Calculated properties

According to PBEsol ΔSCF on r²SCAN+rVV10 geometries, a Cl atom (bonded to Si and Co of the surface) of reacted SiMeCl3 (split into CH3Cl2Si (on Co and Si) and Cl (on Co and Si)) on CoSi2(111) without adsorbates, its outer trilayer consisting of one Co plane between two Si planes (coverage 0.91 per nm²) (remark: not checked against measurements; other products may be lower) has a core-level Cl 2p3/2 binding-energy shift (relative to Cl bonded to Si in gaseous SiMeCl3, after adding the adsorbate-free surface's work function) of -2.13 eV.
According to r²SCAN-D4//ωB97X-D3(BJ), the gas-phase dissociation Mo(NtBu)2(OH)2 → Mo(NtBu)(OH)2 + NtBu (remark: not checked against measurements; a ground state's spin is unsure) has a BDE(0 K) of 4.75 eV.
According to HSE06, O vacancy with added H near the amorphous Al2O3/amorphous InGaZnO4 interface (5.1 Å into the amorphous Al2O3 from interface 2) (remark: one site in one model; a metastable level; the passivant doesn't stay bonded at the defect; this method missed its lab check) has a defect level (+2/+1) above EV of a-InGaZnO4 of 0.94 eV.
According to ωB97M-V//ωB97X-D3(BJ), the gas-phase dissociative ionization e⁻ + GeH3(NEt2) → GeH2(NEt2)⁺ + H + 2 e⁻ (remark: not checked against measurements) has a reaction threshold energy from thermochemistry at 0 K of 9.62 eV.
According to B2GP-PLYP-D3(BJ)//ωB97X-D3(BJ), the dissociative attachment process e + PtCl2(CO)2 → Cl + PtCl(CO)2⁻ in the gas phase (remark: not checked against measurements) has a reaction threshold energy from thermochemistry at 0 K of 0.06 eV.
At the B2GP-PLYP-D3(BJ)//ωB97X-D3(BJ) level, the polar dissociation of an isolated TaH2F3 molecule to TaH2F2⁺ and F⁻ by electron impact (remark: not checked against measurements) shows a reaction threshold energy from thermochemistry at 0 K of 10.47 eV.
According to PBEsol on r²SCAN geometries, Ag migration by the vacancy mechanism in TaC (Fm-3m) (on C's site, paired with a vacancy of C) (remark: not checked against measurements) has a solute–vacancy binding enthalpy at 0 K (positive when the pair is bound) of 0.11 eV.
At the ωB97M-V/SMD//B3LYP-D4 level, the aqueous cleavage of the Si-O bond of SiH(OH)2-OSiH3 (a cluster model of hydrogen silsesquioxane) by water (helped by H3PO4) (3 further explicit waters, etchant at 1 mol/L, associative path) (remark: this method missed its lab check) shows a Δ‡G at 25 °C (greatest increase from the reactants or any preceding local minimum) of 83.3 kJ/mol, a common logarithm of the transition-state theory (TST) rate per bond per second in 1 molar etchant at 25 °C of -1.8 and a decimal logarithm of the second-order Eyring rate coefficient per bond in dm³ mol⁻¹ s⁻¹ at 25 °C and infinite dilution of -1.8.
According to B2GP-PLYP-D3(BJ)//ωB97X-D3(BJ), dissociative electron ionisation of an isolated CH2=CF molecule into CH2C⁺, atomic fluorine and 2 outgoing electrons (parent molecule: 1-fluorovinyl radical) (remark: not checked against measurements) has a reaction threshold energy from thermochemistry at 0 K of 15.15 eV.
According to ωB97M-V/SMD//B3LYP-D4, Si–N bond cleavage in Si(NH2)3-NHSiH3 (silicon nitride cluster model) via acid hydrolysis with aqueous H3O⁺ (3 further explicit waters, etchant at 1 mol/L, associative path) (remark: this method missed its lab check) has an electronic energy of the sixth intermediate relative to the separated reactants (adduct) of -157.0 kJ/mol, an electronic energy of the seventh transition state relative to the separated reactants (Si-N breaks) of -144.0 kJ/mol and a relative electronic energy of the product complex (separated reactants set to zero) of -198.4 kJ/mol.
According to DLPNO-CCSD(T)/CBS//B3LYP-D4 plus ωB97M-V/SMD solvation, the aqueous reaction H3PO4 + SiH3(NHSiH3) → SiH3(NH2) + P(O)(OH)2(OSiH3) (undissociated molecules at 1 mol/L in pure water, no explicit solvent) (remark: checked against only a few measurements) has a reaction Gibbs energy ΔrG at 25 °C of -27.9 kJ/mol.
According to ωB97M-V/C-PCM//B3LYP-D4, the aqueous cleavage of the Si-O bond of C6H18O3Si3 (SMILES C[Si]1(C)O[Si](C)(C)[O:2][Si:1](C)(C)O1, between its mapped atoms) by water (3 further explicit waters, in pure water, an alternative to the lowest path found, associative path) (remark: this method missed its lab check) has a Δ‡G at 25 °C (greatest increase from the reactants or any preceding local minimum) of 159.5 kJ/mol.
According to DD-r²SCAN, H_{i} in germanium (Ge) (in its lowest form at each charge) has a minimum principal component of the elastic dipole tensor, charge state +1, Fermi level at the valence band maximum (positive for expansion) of 4.4 eV, a median eigenvalue of Pij for q = +1 and EF = Ev (positive = lattice expansion) of 4.4 eV and a most positive principal value of the elastic dipole tensor for charge state +1, Fermi level pinned at the VBM (positive for an expansive defect) of 8.6 eV.
According to vdW-DF2, CF3COOH adsorbed on the bare (111) facet of Rh (coverage 1.01 per nm², intact) has a minimum C-Rh distance between adsorbate C and surface Rh of 2.15 angstrom.
At the DD-PBE0 level, H_i in low-density a-InGaZnO4 (ρ = 5.53 g/cm³) (168-atom sample no. 1) (remark: a learned potential made the glass; the activation energy is too high, to judge by measurements) shows a percolation barrier for migration, referenced to the deepest site, charge +1 of 1.23 eV.
According to transition-state theory with Eckart tunneling on ωB97M-V//ωB97X-D3(BJ), the gas-phase reaction between GeCl4 and SiH3 yielding GeCl3 and SiH3Cl by abstraction has a log₁₀[k∞(100 °C)/(cm³ molec⁻¹ s⁻¹)] of -15.9, a log₁₀[k∞(200 °C)/(cm³ molec⁻¹ s⁻¹)] of -15.1, a log₁₀[k∞(300 °C)/(cm³ molec⁻¹ s⁻¹)] of -14.6 and a log₁₀[k∞(400 °C)/(cm³ molec⁻¹ s⁻¹)] of -14.2.
At the r²SCAN+rVV10 level, SF6 adsorbed on the bare (0001) facet of Ti (coverage 0.84 per nm², intact) (remark: the slab's magnetism is unchecked; the slab's magnetism is probably much exaggerated; at best metastable, as a reacted form is lower in r2SCAN+rVV10; some Bader basins are ill defined) shows a net charge of the adsorbed species by Bader partitioning of -0.10 e.
According to r²SCAN+rVV10, the reaction SiHCl3(g) → SiCl3* + H* (dissociative adsorption) at neighbouring atoms of two dimers in one row (bare Si and bare Si) on clean Si(001)-2x1 (2.36 nm² cell) (remark: not checked against measurements; the path was followed in a higher electronic state) has an E_rxn (product vs. separated reactants) of -2.39 eV.
According to PBEsol on HSE06 geometries, N_{Al} in aluminium nitride (AlN) (charge -3, spin 1/2, about C1 symmetry, nucleus: N with 1 N at 1.34 Å and 2 Al at 1.79 to 1.97 Å, part of the defect and with the most spin) has a ¹⁴N isotropic hyperfine coupling constant of 15.5 MHz, a ¹⁴N anisotropic hyperfine constant b (A∥ = a + 2b) of 20.9 MHz, a CQ(¹⁴N) of -4.20 MHz and a N↑ − N↓ in the atom's Voronoi cell of 0.404 electrons.
At the optB88-vdW//r²SCAN+rVV10 level, the reaction SiH3Me → SiH2Me* + H* (opening one of the surface's Si-O bonds; SiH3Me = methylsilane) on amorphous SiO2 dried to 1.4 free OH per nm², with strained Si atoms exposed (1.45 nm² cell) (remark: not checked against measurements; one patch of a glass that a learned potential made; the slab has a lower form) shows a reaction energy from the separated reactants to the adsorbed products of -1.79 eV.
According to HSE06 on r²SCAN+rVV10 geometries, the 180° domain wall on (010) in polar orthorhombic (Pca21) ZrO2 (with the tetragonal pattern reversed and the polar layers shifted by half a cell, strained across the polar axis by 0% along a and -1.5% along b) (remark: not checked against measurements) has a domain-wall energy of 250.6 mJ/m² and an Eb for whole-wall migration by one step, oxygen staying within its cation tetrahedron of 405.4 mJ/m².
According to scalar-relativistic PBE0, an isolated neutral As–Os atom pair (lowest electronic state found, relative to the separate atoms) (remark: not checked against measurements; lacks spin-orbit coupling, which matters here) has an interaction potential at an internuclear distance of 1 Å of 192.3 eV, an interaction potential at an internuclear distance of 1.1 Å of 120.5 eV, an interaction potential at an internuclear distance of 1.2 Å of 75.03 eV, an interaction potential at an internuclear distance of 1.3 Å of 46.41 eV, an interaction potential at an internuclear distance of 1.4 Å of 27.85 eV and an interaction potential at an internuclear distance of 1.5 Å of 15.44 eV.
At the rev-vdW-DF2 level, PF3 adsorbed on Mo(110) (1.12 nm² cell) shows a φ (coverage 0.9 nm⁻²) of 5.14 eV, a mean net charge per adsorbate from Bader analysis, coverage 0.9 per nm² of -0.51 e, a φ (coverage 1.8 nm⁻²) of 5.30 eV, a mean net charge per adsorbate from Bader analysis, coverage 1.8 per nm² of -0.35 e, a φ (coverage 2.7 nm⁻²) of 5.35 eV and a mean net charge per adsorbate from Bader analysis, coverage 2.7 per nm² of -0.41 e.
At the PBEsol level, polar o-ZrO2 with 3.12% of the cations replaced by Mg and 1.56% of the O sites left vacant as compensation ((001) film at +3% biaxial strain, one quasi-random Zr31MgO63 cell) (remark: not checked against measurements) shows a calculated energy band gap (counting any defect levels) of 3.6 eV.
According to HSE06, N on O's site in amorphous In-Ga-Zn oxide (In:Ga:Zn = 1:3:2) (at an O site originally bonded to Ga at 1.84 Å, Zn at 1.89 Å, In at 2.16 Å) (remark: a learned potential made the glass; not checked against measurements, and a related check on crystals missed; the RPA puts such levels lower in energy; one site in one model; may include the glass's own relaxation) has a (+1/-1) defect level below the bottom of the conduction band of 1.10 eV.
At the transition-state theory on HSE06-D3(BJ)//r²SCAN+rVV10 level, Mo(CO)6 adsorbed on a full inhibitor layer of pyridine (bound by pyridine → pyridine*; 0.9 per nm²) on a-Al2O3 with a surface OH coverage of 7.2 per nm² (1.11 nm² cell) (remark: not checked against measurements; one patch of a glass that a learned potential made; the slab has a lower form; with estimated vibrations) shows an activation energy for molecular desorption from the Arrhenius equation at 250 °C of 0.88 eV, a 150 °C rate constant for desorption as the intact molecule, as log10(k/s⁻¹) of 5.9, a 250 °C rate constant for desorption as the intact molecule, as log10(k/s⁻¹) of 7.9 and a 350 °C rate constant for desorption as the intact molecule, as log10(k/s⁻¹) of 9.3.
According to ωB97M-V//ωB97X-D3(BJ), the gas-phase dissociation NiCl2(py)⁺ → NiCl2⁺ + pyridine (py: pyridine) (remark: not checked against measurements; a ground state's spin is unsure; spin-contaminated) has a ΔE_diss(0 K) of 3.26 eV.
At the PBE0-D3(BJ)/SMD//B3LYP-D4 level, the wet-etch reaction in which aqueous HF2⁻ breaks the Si-Si bond of silicon modeled as a SiHF2-SiH3 cluster (3 further explicit waters, etchant at 1 mol/L, associative path) (remark: this method missed its lab check) shows a Δ‡G at 25 °C (greatest increase from the reactants or any preceding local minimum) of 66.0 kJ/mol and a common logarithm of the transition-state theory (TST) rate per bond per second in 1 molar etchant at 25 °C of 1.2.
According to transition-state theory on r²SCAN+rVV10 (no better than guessing on published processes), the initial uptake of Mo(C6H6)2 after the inhibitor acetylacetone (enol) (100 Pa; a full layer wherever it stays) on bare Mo(110) versus amorphous SiO2 with 4.1 OH per nm² (precursor at 10 Pa) (remark: this method missed its lab check on sticking probabilities; first steps on ideal surfaces, not a film's selectivity; one patch of a glass that a learned potential made; the limits are for a further step that takes 1 s or no time; the slab has a lower form; this approach missed its lab check on selectivity; uptake on Mo(110) is rough; uptake on SiO2 may be too low) has a lower bound on the orders of magnitude by which uptake is faster on Mo(110) than on SiO2 at 150 °C of -19.2, a lower bound on the orders of magnitude by which uptake is faster on Mo(110) than on SiO2 at 250 °C of -14.9, a lower bound on the orders of magnitude by which uptake is faster on Mo(110) than on SiO2 at 350 °C of -11.9, an upper estimate of log10 of the uptake rate on Mo(110) relative to SiO2 at 150 °C of -16.3, an upper estimate of log10 of the uptake rate on Mo(110) relative to SiO2 at 250 °C of -9.9 and an upper estimate of log10 of the uptake rate on Mo(110) relative to SiO2 at 350 °C of -5.6.
At the r²SCAN level, an In atom (bonded to 6 O; 3.34 Å from the defect) at interstitial H (charge -1; as a hydroxyl; nearest metals Ga at 2.4 Å, Ga at 2.5 Å, In at 2.7 Å, Ga at 2.8 Å and In at 3.0 Å) in amorphous In-Ga-O with In:Ga = 3:1 (remark: such values missed their lab check, which had only other elements; a learned potential made the glass; it may ionize in a larger cell; metals trap two of the electrons, and in HSE06 such forms are almost never as stable as charge +1; includes a lasting rearrangement of the glass) shows a C_Q(¹¹⁵In) of 251 MHz and an electric field gradient asymmetry parameter of 0.75.
At the rev-vdW-DF2 level, Ru(cyclo[CCHCHCHCH]) adsorbed on Ru(0001) precovered with 3.9 CN per nm² (1.02 nm² cell) shows a shortest bond from adsorbate Ru to surface Ru of 2.64 angstrom, a nearest surface Ru distance from adsorbate C of 2.10 angstrom, a max. Ru-C bond length (adsorbate) of 2.30 angstrom and a longest intra-adsorbate C-C bond length of 1.46 angstrom.
According to transition-state theory on rev-vdW-DF2//r²SCAN+rVV10, the reaction O-H* + WF6 → O-WF5* + HF on disordered RuO2 on Ru(0001) with an OH density of 3.8 nm⁻² (ruthenium native-oxide model) (1.57 nm² cell, gas at 10 Pa) (remark: this method missed its lab check on sticking probabilities; a lower path may exist; its electronic state is in doubt; one patch of a glass that a learned potential made; with estimated vibrations) has a log10 of the reaction probability per surface collision at 250 °C of -4.7.